First-principles data

Compound	Space group	Case	Theory	Remark	Formation energy [eV]
CN₂VZr₂	P3m1	Vac_N[0] defect (next to 6 Zr), 24-atom cell, chemical potentials of the pure elements	SevenNet-0 (machine-learned potential)	-	2.7
Cd3HgTe4	P3m1	neutral Cd vacancy (site 3 of 3), 32-atom cell, from the pure elements	r²SCAN	-	2.8
Fe2ZrO5	Cmcm	neutral Fe vacancy, 48-atom cell, from the pure elements	GGA-PBEsol	-	2.5
Mo₃S₄Se₄W	P6̄m2	V_Mo[0] defect (next to 3 S and 3 Se), 36-atom cell, chemical potentials of the pure elements	TM	doubtful: it includes the strain energy of another functional's geometry	6.0